Computed values

According to GGA-PBEsol, 6-atom Cu cluster on the Al(111) surface (no chemical reaction with the support) (remark: the same calculation in r2SCAN+rVV10 missed its lab check) has an energy of the heaped or upright form less the flat-lying form of 0.63 eV.

According to LAK on r²SCAN geometries, a Zn atom (neighbours O at 1.91, 1.94 and 2.04 Å; nearest metal In at 2.79 Å; 1.73 Å from the defect) at an O vacancy (charge +1; the missing O was bonded to 2 In and 2 Zn; nearest metals Zn at 1.7 Å, In at 2.1 Å, Zn at 2.3 Å, In at 2.4 Å and In at 3.8 Å) in amorphous oxide with a metal composition of In:Ga:Zn = 3:1:1 (remark: not checked against measurements; a learned potential made the glass; it may ionize in a larger cell; the isotropic part lacks core polarization; this form is never the stable one in HSE06) has an A_iso(⁶⁷Zn) of 169 MHz, a ⁶⁷Zn hyperfine tensor eigenvalue closest to zero of 157 MHz, a ⁶⁷Zn hyperfine principal value (intermediate in magnitude) of 161 MHz and a principal ⁶⁷Zn hyperfine coupling constant of largest magnitude of 189 MHz.

At the RPBE on r²SCAN geometries level, Rh_Ti in a-TiSi (averaged over sites) (remark: not checked against measurements; a learned potential made the glass; some hops don't start from their lowest state; sites were chosen for an easy hop of the host's atom) shows an energy barrier for hopping into an adjacent Ti vacancy of 0.69 eV.

At the HSE06 at r²SCAN's lattice level, the N–C complex (N_O–C_O) in c-In2O3 (C1-symmetric defect with net charge +3) shows a carbon–nitrogen bond distance in the defect center of 1.288 Å.